First-principles data

At the PBEsol on HSE06 geometries level, boron in an interstitial position in monoclinic hafnium oxide (charge 0, spin 1/2, about C1 symmetry, nucleus: Hf with 7 O at 2.06 to 2.36 Å and 1 B at 2.39 Å, 2.39 Å from the atom with the most spin) (remark: hardly checked against measurements for such a metal; this charge is never the stable one; the orbital term is left out, and may be large; the isotropic part lacks core polarization) shows an isotropic ¹⁷⁷Hf hyperfine coupling a of -17.2 MHz and an axial ¹⁷⁷Hf hyperfine coupling b (A∥ = a + 2b) of -0.60 MHz.